First-principles data

| Formula | Space group | Case | Functional | Remark | Result |
|---|---|---|---|---|---|
| ZrSe$_{3}$ | Cmcm | conduction electrons | r²SCAN + SOC | The undoped crystal's own electrons and holes change the coefficient by 10 μV/K or more up to 10¹⁸ per cm³ at 600 K and up to 10¹⁹ at 900 K, and the second set's often at heavier doping and lower temperature too. Those values hang on the gap, and on giving electrons and holes the same relaxation time. r2SCAN usually makes a gap too narrow. HSE06 gives these bands a gap of 0.91 eV | thermoelectric power at 900 K and a carrier density of 1e+18 cm⁻³ -238 μV/K; thermoelectric power at 900 K and a carrier density of 1e+19 cm⁻³ -339 μV/K; thermoelectric power at 900 K and a carrier density of 1e+20 cm⁻³ -291 μV/K; thermoelectric power at 900 K and a carrier density of 1e+21 cm⁻³ -123 μV/K |
| ordered Cd$_{0.5}$Zn$_{0.5}$GeAs$_{2}$ | I$\bar{4}$ | hole carriers | r²SCAN + SOC | The undoped crystal's own electrons and holes change the coefficient by 10 μV/K or more up to 10¹⁹ per cm³ at 600 K and up to 10¹⁹ at 900 K, and the second set's often at heavier doping and lower temperature too. Those values, of which some even have their sign reversed, hang on the gap, and on giving electrons and holes the same relaxation time. r2SCAN usually makes a gap too narrow. HSE06 gives these bands a gap of 0.69 eV | thermoelectric power at 900 K and a carrier density of 1e+18 cm⁻³ -77 μV/K; thermoelectric power at 900 K and a carrier density of 1e+19 cm⁻³ 280 μV/K; thermoelectric power at 900 K and a carrier density of 1e+20 cm⁻³ 251 μV/K; thermoelectric power at 900 K and a carrier density of 1e+21 cm⁻³ 112 μV/K |
| Ca$_{3}$AsCl$_{3}$ | Pm$\bar{3}$m | conduction electrons | r²SCAN + SOC | - | thermoelectric power at 900 K and a carrier density of 1e+18 cm⁻³ -681 μV/K; thermoelectric power at 900 K and a carrier density of 1e+19 cm⁻³ -483 μV/K; thermoelectric power at 900 K and a carrier density of 1e+20 cm⁻³ -288 μV/K; thermoelectric power at 900 K and a carrier density of 1e+21 cm⁻³ -118 μV/K |
| Ba3AsN | P63/mmc | electrons | HSE06 + SOC | - | thermoelectric power at 900 K and a carrier density of 1e+18 cm⁻³ -624 μV/K; thermoelectric power at 900 K and a carrier density of 1e+19 cm⁻³ -427 μV/K; thermoelectric power at 900 K and a carrier density of 1e+20 cm⁻³ -241 μV/K; thermoelectric power at 900 K and a carrier density of 1e+21 cm⁻³ -116 μV/K |
| Sb$_{2}$Se$_{3}$ | Fdd2 | hole carriers | r²SCAN + SOC | The undoped crystal's own electrons and holes change the coefficient by 10 μV/K or more up to 10¹⁸ per cm³ at 300 K, up to 10¹⁹ at 600 K and up to 10²⁰ at 900 K, and the second set's often at heavier doping and lower temperature too. Those values, of which some even have their sign reversed, hang on the gap, and on giving electrons and holes the same relaxation time. r2SCAN usually makes a gap too narrow. HSE06 gives these bands a gap of 0.39 eV | thermoelectric power at 900 K and a carrier density of 1e+18 cm⁻³ -22 μV/K; thermoelectric power at 900 K and a carrier density of 1e+19 cm⁻³ 59 μV/K; thermoelectric power at 900 K and a carrier density of 1e+20 cm⁻³ 236 μV/K; thermoelectric power at 900 K and a carrier density of 1e+21 cm⁻³ 113 μV/K |
| Ti(PO4)F | C2/c | electrons | r²SCAN + SOC | - | thermoelectric power at 900 K and a carrier density of 1e+18 cm⁻³ -825 μV/K; thermoelectric power at 900 K and a carrier density of 1e+19 cm⁻³ -627 μV/K; thermoelectric power at 900 K and a carrier density of 1e+20 cm⁻³ -429 μV/K; thermoelectric power at 900 K and a carrier density of 1e+21 cm⁻³ -234 μV/K |
| BaPdAs2 | Cmcm | electrons | HSE06 + SOC | - | thermoelectric power at 900 K and a carrier density of 1e+18 cm⁻³ -1 μV/K; thermoelectric power at 900 K and a carrier density of 1e+19 cm⁻³ -1 μV/K; thermoelectric power at 900 K and a carrier density of 1e+20 cm⁻³ -1 μV/K; thermoelectric power at 900 K and a carrier density of 1e+21 cm⁻³ -5 μV/K |
| CaAgSb | Pnma | hole carriers | HSE06 + SOC | - | thermoelectric power at 900 K and a carrier density of 1e+18 cm⁻³ 67 μV/K; thermoelectric power at 900 K and a carrier density of 1e+19 cm⁻³ 178 μV/K; thermoelectric power at 900 K and a carrier density of 1e+20 cm⁻³ 115 μV/K |
| TlC3H2Se | P-1 | electrons | r²SCAN + SOC | - | thermoelectric power at 900 K and a carrier density of 1e+18 cm⁻³ -678 μV/K; thermoelectric power at 900 K and a carrier density of 1e+19 cm⁻³ -481 μV/K; thermoelectric power at 900 K and a carrier density of 1e+20 cm⁻³ -291 μV/K; thermoelectric power at 900 K and a carrier density of 1e+21 cm⁻³ -123 μV/K |
| SrBi$_{2}$B$_{4}$O$_{10}$ | P$\bar{1}$ | hole carriers | r²SCAN + SOC | - | thermoelectric power at 900 K and a carrier density of 1e+18 cm⁻³ 767 μV/K; thermoelectric power at 900 K and a carrier density of 1e+19 cm⁻³ 568 μV/K; thermoelectric power at 900 K and a carrier density of 1e+20 cm⁻³ 370 μV/K; thermoelectric power at 900 K and a carrier density of 1e+21 cm⁻³ 169 μV/K |
| CaCuSb | P6$_{3}$/mmc | hole carriers | r²SCAN + SOC | The undoped crystal's own electrons and holes change the coefficient by 10 μV/K or more up to 10¹⁹ per cm³ at 300 K, up to 10²⁰ at 600 K and up to 10²⁰ at 900 K, and the second set's often at heavier doping and lower temperature too. Those values, of which some even have their sign reversed, hang on the overlap, and on giving electrons and holes the same relaxation time. r2SCAN can close a real gap. HSE06 gives these bands a gap of 0.11 eV | thermoelectric power at 900 K and a carrier density of 1e+18 cm⁻³ -9 μV/K; thermoelectric power at 900 K and a carrier density of 1e+19 cm⁻³ -3 μV/K; thermoelectric power at 900 K and a carrier density of 1e+20 cm⁻³ 49 μV/K |
| BaTi$_{2}$O$_{5}$ | Pnma | hole carriers | r²SCAN + SOC | The holes are so heavy that they may hop rather than move in bands, which the calculation assumes | thermoelectric power at 900 K and a carrier density of 1e+18 cm⁻³ 840 μV/K; thermoelectric power at 900 K and a carrier density of 1e+19 cm⁻³ 642 μV/K; thermoelectric power at 900 K and a carrier density of 1e+20 cm⁻³ 443 μV/K; thermoelectric power at 900 K and a carrier density of 1e+21 cm⁻³ 244 μV/K |
| Ag$_{2}$SiSe$_{3}$ | Cc | hole carriers | HSE06 + SOC | - | thermoelectric power at 900 K and a carrier density of 1e+18 cm⁻³ 756 μV/K; thermoelectric power at 900 K and a carrier density of 1e+19 cm⁻³ 558 μV/K; thermoelectric power at 900 K and a carrier density of 1e+20 cm⁻³ 360 μV/K; thermoelectric power at 900 K and a carrier density of 1e+21 cm⁻³ 161 μV/K |
| Ge$_{3}$As$_{2}$Se$_{6}$ | R$\bar{3}$m | conduction electrons | r²SCAN + SOC | The undoped crystal's own electrons and holes change the coefficient by 10 μV/K or more up to 10¹⁹ per cm³ at 600 K and up to 10²⁰ at 900 K, and the second set's often at heavier doping and lower temperature too. Those values, of which some even have their sign reversed, hang on the gap, and on giving electrons and holes the same relaxation time. r2SCAN usually makes a gap too narrow. HSE06 gives these bands a gap of 0.54 eV | thermoelectric power at 900 K and a carrier density of 1e+18 cm⁻³ 15 μV/K; thermoelectric power at 900 K and a carrier density of 1e+19 cm⁻³ -57 μV/K; thermoelectric power at 900 K and a carrier density of 1e+20 cm⁻³ -212 μV/K; thermoelectric power at 900 K and a carrier density of 1e+21 cm⁻³ -118 μV/K |
| KSn(SO$_{4}$)F | P$\bar{1}$ | conduction electrons | HSE06 + SOC | - | thermoelectric power at 900 K and a carrier density of 1e+18 cm⁻³ -765 μV/K; thermoelectric power at 900 K and a carrier density of 1e+19 cm⁻³ -567 μV/K; thermoelectric power at 900 K and a carrier density of 1e+20 cm⁻³ -369 μV/K; thermoelectric power at 900 K and a carrier density of 1e+21 cm⁻³ -175 μV/K |
| ordered Mg$_{0.25}$Zn$_{0.75}$O | Pmn2$_{1}$ | conduction electrons | HSE06 + SOC | - | thermoelectric power at 900 K and a carrier density of 1e+18 cm⁻³ -479 μV/K; thermoelectric power at 900 K and a carrier density of 1e+19 cm⁻³ -284 μV/K; thermoelectric power at 900 K and a carrier density of 1e+20 cm⁻³ -116 μV/K |